DFT results

We ran optB86b-vdW on an antiparallel bilayer of SnS2 sliding from AbC AcB to AbC BaC stacking (under a vertical pressure of 4 GPa, sites lettered from the bottom, anions in capitals) (remark: not checked against measurements; sensitive to the choice of valence shells) and found that its sliding activation barrier E_a is 57.24 meV per unit cell, its interlayer sliding barrier per unit area is 4.909 meV Å⁻² and its maximum interlayer shear stress is 1154 MPa.
We ran optB86b-vdW on monolayer α-In₂Se₃ (tetrahedral side up) sliding over monolayer α-In₂Se₃ (tetrahedral side down) from the AbBcA BaCcB to the AbBcA CbAaC configuration (with +1% biaxial strain applied, stacking notation starts at the bottom, capitals mark anions) (remark: not checked against measurements; sensitive to the choice of valence shells; a change to the β form may be easier than sliding) and found that its sliding activation barrier E_a is 25.78 meV per unit cell and its interlayer sliding barrier per unit area is 1.782 meV Å⁻².
When anti-aligned bilayer HfS₂ under interlayer sliding (initial stacking AbC AcB, final stacking AbC BaC) (P = 1 GPa along the layer normal, ABC notation starting at the bottom, uppercase for anion sites) is calculated with optB86b-vdW (remark: not checked against measurements; sensitive to the choice of valence shells), the sliding activation barrier E_a is 17.14 meV per unit cell, the interlayer sliding barrier per unit area is 1.517 meV Å⁻² and the maximum interlayer shear stress is 365 MPa.
We ran optB86b-vdW on a bilayer of α-In2Se3-type Ga2S3 (fourfold side up) on α-In2Se3-type Ga2S3 (fourfold side down) sliding from AbBcA BcAaB to AbBcA CaBbC stacking (sites lettered from the bottom, anions in capitals) (remark: not checked against measurements; sensitive to the choice of valence shells; a change to the β form may be easier than sliding) and found that its sliding barrier (out of AbBcA BcAaB stacking) is 20.54 meV per unit cell, its sliding barrier per area (out of AbBcA BcAaB stacking) is 1.820 meV/Å² and its sliding barrier (out of AbBcA CaBbC stacking) is 11.19 meV per unit cell.
We ran r2SCAN+rVV10 on a parallel bilayer of PtSe2 on HfSe2 sliding from AbC AbC to AbC BcA stacking (sites lettered from the bottom, anions in capitals, strained to a common lattice) (remark: not checked against measurements) and found that its sliding barrier (out of AbC AbC stacking) is 27.42 meV per unit cell, its sliding barrier per area (out of AbC AbC stacking) is 2.293 meV/Å², its sliding barrier (out of AbC BcA stacking) is 8.81 meV per unit cell and its peak interlayer shear stress (out of AbC AbC stacking) is 492 MPa.
When a parallel WS₂ bilayer whose stacking order changes from AbA BcB to AbA CaC as one layer slides over the other (P = 2 GPa along the layer normal, ABC notation starting at the bottom, uppercase for anion sites) is calculated with rev-vdW-DF2 (remark: not checked against measurements; sensitive to the choice of valence shells), the sliding activation barrier E_a is 27.05 meV per unit cell, the interlayer sliding barrier per unit area is 3.108 meV Å⁻² and the maximum interlayer shear stress is 856 MPa.
We ran optB86b-vdW on an antiparallel bilayer of PtSe2 sliding from AbC AcB to AbC BaC stacking (under a vertical pressure of 2 GPa, sites lettered from the bottom, anions in capitals) (remark: not checked against measurements; sensitive to the choice of valence shells) and found that its sliding activation barrier E_a is 50.29 meV per unit cell, its interlayer sliding barrier per unit area is 4.220 meV Å⁻² and its maximum interlayer shear stress is 988 MPa.
We ran DFT (LDA) on a bilayer of α-In2Se3-type Ga2Se3 (fourfold side up) on α-In2Se3-type Ga2Se3 (fourfold side down) sliding from AbBcA BcAaB to AbBcA CaBbC stacking (sites lettered from the bottom, anions in capitals) (remark: not checked against measurements; a change to the β form may be easier than sliding) and found that its sliding barrier (out of AbBcA BcAaB stacking) is 29.29 meV per unit cell, its sliding barrier per area (out of AbBcA BcAaB stacking) is 2.424 meV/Å² and its sliding barrier (out of AbBcA CaBbC stacking) is 10.40 meV per unit cell.
When a parallel WSe₂ bilayer whose stacking order changes from AbA BcB to AbA CaC as one layer slides over the other (P = 2 GPa along the layer normal, ABC notation starting at the bottom, uppercase for anion sites) is calculated with optB86b-vdW (remark: not checked against measurements; sensitive to the choice of valence shells), the sliding activation barrier E_a is 28.79 meV per unit cell, the interlayer sliding barrier per unit area is 3.059 meV Å⁻² and the maximum interlayer shear stress is 810 MPa.
We ran DFT (LDA) on a bilayer of α-In2Se3-type In2S3 (fourfold side down) sliding from AbBcA BaAcB to AbBcA CbBaC stacking (sites lettered from the bottom, anions in capitals) (remark: not checked against measurements; rough, as the gap is nearly or fully closed; a layer's own planes slip at some shifts, so it may keep its form only by symmetry; a change to the β form may be easier than sliding) and found that its sliding barrier (out of AbBcA BaAcB stacking) is 21.86 meV per unit cell, its sliding barrier per area (out of AbBcA BaAcB stacking) is 1.726 meV/Å² and its sliding barrier (out of AbBcA CbBaC stacking) is 21.21 meV per unit cell.
We ran optB86b-vdW on anti-aligned bilayer SnSe₂ under interlayer sliding (initial stacking AbC AcB, final stacking AbC BaC) (P = 2 GPa along the layer normal, ABC notation starting at the bottom, uppercase for anion sites) (remark: not checked against measurements; sensitive to the choice of valence shells) and found that its sliding activation barrier E_a is 49.23 meV per unit cell, its interlayer sliding barrier per unit area is 3.873 meV Å⁻² and its maximum interlayer shear stress is 873 MPa.
When anti-aligned bilayer PtS₂ under interlayer sliding (initial stacking AbC AcB, final stacking AbC BaC) (P = 8 GPa along the layer normal, ABC notation starting at the bottom, uppercase for anion sites) is calculated with rev-vdW-DF2 (remark: not checked against measurements; sensitive to the choice of valence shells), the sliding activation barrier E_a is 82.65 meV per unit cell, the interlayer sliding barrier per unit area is 7.587 meV Å⁻² and the maximum interlayer shear stress is 1832 MPa.
We ran r2SCAN+rVV10 on an antiparallel bilayer of GaSe-type AlTe on InSe sliding from AbbA BaaB to AbbA CbbC stacking (sites lettered from the bottom, anions in capitals, strained to a common lattice) (remark: not checked against measurements) and found that its sliding barrier (out of AbbA BaaB stacking) is 17.39 meV per unit cell, its sliding barrier per area (out of AbbA BaaB stacking) is 1.229 meV/Å², its sliding barrier (out of AbbA CbbC stacking) is 16.38 meV per unit cell and its peak interlayer shear stress (out of AbbA BaaB stacking) is 253 MPa.
When a parallel BN bilayer along the Ab Bc → Ab Ca sliding path (P = 0.5 GPa along the layer normal, ABC notation starting at the bottom, uppercase for anion sites) is calculated with rev-vdW-DF2 (remark: not checked against measurements; sensitive to the choice of valence shells), the sliding activation barrier E_a is 4.83 meV per unit cell, the interlayer sliding barrier per unit area is 0.886 meV Å⁻² and the maximum interlayer shear stress is 304 MPa.